rutile GeO2, substitutional technetium impurity at the germanium site (Tc(Ge)), charge -1, spin 1, about D2h symmetry, nucleus: Ge with 6 O at 1.85 to 1.93 Å, 3.42 Å from the atom with the most spin, mean of 4 alike by DFT-HSE06 -> nuclear quadrupole coupling constant C_Q of ⁷³Ge 11.1 MHz, electric field gradient asymmetry parameter 0.64, Voronoi spin population of the atom -0.001 electrons, s-orbital spin population in the atom's PAW sphere -0.001 electrons